First-principles data

Compound & Space group & Case & Method & Remark & Result \\
\hline
trigonal hafnium(IV) selenide (HfSe$_{2}$) & P$\bar{3}$m1 & substitutional P on the Se site, -1.5% biaxial strain in the (0001) plane, 1/18 doping & vdW-DF2 & doubtful: it relaxed to a cell whose proportions differ from the given one's by over 8% & calculated occupied-unoccupied gap 0.000 eV \\
tetragonal MgCu$_{2}$GeTe$_{4}$ & I$\bar{4}$ & - & PBE+D3 & - & calculated occupied-unoccupied gap 0.000 eV \\
monoclinic Sn$_{2}$Si$_{5}$Ge$_{7}$ & Cm & substitutional In on the Si site (site 3 of 3), site fraction 1/10 & DFT-PBEsol & doubtful: it relaxed to a cell whose proportions differ from the given one's by over 8% & calculated occupied-unoccupied gap 0.000 eV \\
orthorhombic HfPtSi & Pnma & neutral antisite Pt on the Si sublattice, 24-atom supercell & DFT-PBEsol & - & calculated occupied-unoccupied gap 0.000 eV \\
BiSb5Te6 & P3m1 & Pb substituting for Sb (site 3 of 5), 1 in 15 & PBE+D3 & - & calculated occupied-unoccupied gap 0.000 eV \\
cubic RuGe & Pm$\bar{3}$m & substitutional Au on the Ru site, site fraction 1/16 & optB88-vdW & - & calculated occupied-unoccupied gap 0.000 eV \\
CdHgSTe & P3m1 & under +0.8% of biaxial strain in the (0001) plane (on the ordered crystal's own axes) & hybrid DFT (HSE06) & - & calculated occupied-unoccupied gap 0.000 eV \\
Mg2CdZnS4 & Pm & P substituting for S (next to 3 Mg and 1 Zn), 1 in 16 & PBE0 & - & calculated occupied-unoccupied gap 1.776 eV; largest single-site spin moment (m$_{max}$) 0.315 Bohr magnetons \\
Sr2CN2Cl2 & C2/m & S substituting for N, 12.5% S & PBE0@PBE & - & calculated occupied-unoccupied gap 2.798 eV; total spin magnetic moment of the cell 1 Bohr magnetons; largest single-site spin moment (m$_{max}$) 0.130 Bohr magnetons \\
zinc-blende Si$_{0.5}$Ge$_{0.5}$ & - & substitutional Co on the Si site, site fraction 1/16 & DFT (r2SCAN) & - & calculated occupied-unoccupied gap 0.000 eV \\
trigonal ordered GaSb$_{0.25}$As$_{0.75}$ & P3m1 & neutral Ga vacancy (site 4 of 4), 32-atom supercell & r2SCANh & - & calculated occupied-unoccupied gap 0.000 eV \\
InGaSe2 & P-6m2 & Zn substituting for In, 1 in 8 & DFT-PBEsol & doubtful: the moment doesn't fit the electron count, so bands are partly filled on this k-mesh & calculated occupied-unoccupied gap 0.000 eV \\
orthorhombic ordered Cd$_{0.25}$Zn$_{0.75}$S$_{0.5}$Te$_{0.5}$ & Cmm2 & substitutional As on the Te site, x_As = 25% & DFT (r2SCAN) & - & calculated occupied-unoccupied gap 0.000 eV \\
ordered inverse spinel dizinc titanate & - & substitutional Bi on the Ti site, site fraction 1/4 & DFT-PBEsol & - & calculated occupied-unoccupied gap 0.000 eV \\
naquite (iron monosilicide) & - & substitutional As on the Si site, site fraction 1/16 & DFT-PBE & - & calculated occupied-unoccupied gap 0.000 eV \\
orthorhombic Ga$_{3}$PAsSb & Imm2 & neutral As vacancy, 30-atom supercell & DFT-PBEsol & - & calculated occupied-unoccupied gap 0.000 eV \\